Within GGA-PBEsol, Pd_Ge⁰ (site 1 of 3) in Ge4La2Pd3Ti [P-4m2] (supercell of 30 atoms) is found to have a near-Fermi-level density of states (DOS, window half-width ≈ 0.4 eV) of 0.554 states/eV per atom.
Within GGA-PBEsol, Bi_Ti (site 2 of 2) in D024 Pt3Ti (substitution level 1/12) is found to have a near-Fermi-level density of states (DOS, window half-width ≈ 0.4 eV) of 0.571 states/eV per atom.
Zn_Cu (site 2 of 4) in Ag3Cu4 [I4mm] (Zn doping level: 5%) was studied in mBEEF, where its near-Fermi-level density of states (DOS, window half-width ≈ 0.4 eV) equals 0.274 states/eV per atom.
Ti3Ag4 [I4/mmm] was studied in OFR2, where its near-Fermi-level density of states (DOS, window half-width ≈ 0.4 eV) equals 0.613 states/eV per atom, its spin polarization ratio near the Fermi energy equals 8.19 % and its largest on-site spin moment equals 0.604 μ_B.
Al4CoNi3 [P4/mmm] was studied in GGA-PBEsol, where its near-Fermi-level density of states (DOS, window half-width ≈ 0.4 eV) equals 0.512 states/eV per atom, its spin polarization ratio near the Fermi energy equals -2.24 % and its largest on-site spin moment equals 0.449 μ_B.
Within AM05, Ni3PdPt [C2/m] is found to have a near-Fermi-level density of states (DOS, window half-width ≈ 0.4 eV) of 1.528 states/eV per atom, a spin polarization ratio near the Fermi energy of -54.63 % and a largest on-site spin moment of 0.788 μ_B.
Ba2NbO6Sn [Fm-3m] was studied in AM05, where its near-Fermi-level density of states (DOS, window half-width ≈ 0.4 eV) equals 0.189 states/eV per atom.
Within HSE06, Ag4Au5Zn4 [P-1] (remark: doubtful) is found to have a near-Fermi-level density of states (DOS, window half-width ≈ 0.4 eV) of 0.272 states/eV per atom.
Co_Ru in Ga2PdRu [Fm-3m] (substitution level 1/8) was studied in r2SCAN+rVV10, where its near-Fermi-level density of states (DOS, window half-width ≈ 0.4 eV) equals 0.405 states/eV per atom, its spin polarization ratio near the Fermi energy equals 1.21 % and its largest on-site spin moment equals 1.508 μ_B.
Va_N⁰ (next to 4 Hf and 2 V) in CHf3N3V [Amm2] (supercell of 32 atoms) was studied in r²SCAN, where its near-Fermi-level density of states (DOS, window half-width ≈ 0.4 eV) equals 0.267 states/eV per atom, its spin polarization ratio near the Fermi energy equals 10.49 %, its M_tot per cell equals 6.216 μ_B and its largest on-site spin moment equals 1.556 μ_B.
Within rMS-RPBEl, Pt substituting for Ag in Ca2AgSi3 [Fmmm] (1 in 4) is found to have a near-Fermi-level density of states (DOS, window half-width ≈ 0.4 eV) of 0.231 states/eV per atom.
Within optB88-vdW, Ga substituting for Ge in HfRh6Ge3P [P-6m2] (1 in 9) is found to have a near-Fermi-level density of states (DOS, window half-width ≈ 0.4 eV) of 0.460 states/eV per atom.
Within GGA-PBEsol, Zn_Al in Al2Mo5Ti [R-3m] (substitution level 1/8) is found to have a near-Fermi-level density of states (DOS, window half-width ≈ 0.4 eV) of 1.107 states/eV per atom.
Within GFN1-xTB (tight binding), Nb2S5SeW [Cm] is found to have a near-Fermi-level density of states (DOS, window half-width ≈ 0.4 eV) of 0.869 states/eV per atom.
O_i⁰ in B2CrO6Zn [R-3] (supercell of 40 atoms) was studied in HSE06, where its near-Fermi-level density of states (DOS, window half-width ≈ 0.4 eV) equals 0.000 states/eV per atom, its M_tot per cell equals 8 μ_B and its largest on-site spin moment equals 1.847 μ_B.
CaCu2Mg2 [I4/mmm] was studied in r²SCAN, where its near-Fermi-level density of states (DOS, window half-width ≈ 0.4 eV) equals 0.440 states/eV per atom.